Computed values

With DFT-r2SCAN, we obtain for Sr2Ni4GeSb3 in P-4m2 a volume-normalised absorption cross-section of a small spherical particle in water over 400–700 nm of 25 μm²/μm³ and a volume-normalised absorption cross-section of a small spherical particle in water over 700–1350 nm of 8.3 μm²/μm³.

With DFT-r2SCAN, we obtain for Al2Pt7Sr3 in R-3m a volume-normalised absorption cross-section of a small spherical particle in water over 400–700 nm of 20 μm²/μm³ and a volume-normalised absorption cross-section of a small spherical particle in water over 700–1350 nm of 4.7 μm²/μm³.

With DFT-r2SCAN, we obtain for Sn12InPd4 in Im-3 a volume-normalised absorption cross-section of a small spherical particle in water over 400–700 nm of 11 μm²/μm³ and a volume-normalised absorption cross-section of a small spherical particle in water over 700–1350 nm of 2.9 μm²/μm³.

Calculations on MoYGe in Pnma with DFT-r2SCAN yield a volume-normalised absorption cross-section of a small spherical particle in water over 400–700 nm of 13 μm²/μm³ and a volume-normalised absorption cross-section of a small spherical particle in water over 700–1350 nm of 4.7 μm²/μm³.

Calculations on AlPt6Pd in P4/mmm with DFT-r2SCAN yield a volume-normalised absorption cross-section of a small spherical particle in water over 400–700 nm of 15 μm²/μm³ and a volume-normalised absorption cross-section of a small spherical particle in water over 700–1350 nm of 3.0 μm²/μm³.

Calculations on AlPd12Hf3 in P4/mmm with DFT-r2SCAN yield a volume-normalised absorption cross-section of a small spherical particle in water over 400–700 nm of 7.9 μm²/μm³ and a volume-normalised absorption cross-section of a small spherical particle in water over 700–1350 nm of 2.1 μm²/μm³.

With DFT-r2SCAN, we obtain for Zn2Ti3Hf in P4mm a volume-normalised absorption cross-section of a small spherical particle in water over 400–700 nm of 14 μm²/μm³ and a volume-normalised absorption cross-section of a small spherical particle in water over 700–1350 nm of 4.2 μm²/μm³.

With r2SCAN+rVV10, we obtain for Sn2HgAs2 in R-3m a volume-normalised absorption cross-section of a small spherical particle in water over 400–700 nm of 8.8 μm²/μm³ and a volume-normalised absorption cross-section of a small spherical particle in water over 700–1350 nm of 7.7 μm²/μm³.